## Ta2Nb2AsP3 (Pmm2)
WC results
density of states within about 0.4 eV of the Fermi energy: 0.231 states/eV per atom

## YAuSn (P63mc), (10-10) surface, 8.2 Å film
GGA-PBE results
average nearest-neighbor distance ⟨d_NN⟩: 2.879 Å
film thickness (nucleus to nucleus): 7.039 Å
separation of the closest pair of atoms: 2.810 Å